compound	symmetry	case	functional	result	experiment
NiZrO3	R-3	-	GAM	largest spin moment on one atom 1.534 μB	-
GdCuSTe	R-3m	-1% uniaxial strain along [0001]	PBEsol+SOC	largest spin moment on one atom 6.703 μB; largest orbital moment on one atom, in size 0.066 μB	-
HoCo3B2	P6/mmm	-	PBEsol+SOC	largest spin moment on one atom 3.589 μB; largest orbital moment on one atom, in size 3.928 μB	HoCo3B2 (phase not stated): ordered moment 5.08 μB (for Ho, 4.5 K, neutron diffraction)
ScCr2AlO6	R3	+1.6% uniaxial strain along [0001]	DFT-r2SCAN	largest spin moment on one atom 2.597 μB; orbital moment of the most magnetic element -0.021 μB; energy relative to the unstrained cell 2.089 meV/atom; uniaxial stress, positive in tension 4.277 GPa	-